First-principles data

With r2SCAN, we obtain for Tm₅ZrIr₆ [Cmmm] an E_form of -1.03 eV per atom.
With HSEsol, we obtain for Cs₁₆CaHg₇I₈Br₂₄ [Cm] an E_form of -1.42 eV per atom.